With r2SCAN, we obtain for Li2Al2W3TeO16 (P1) a formation energy of -2.33 eV/atom.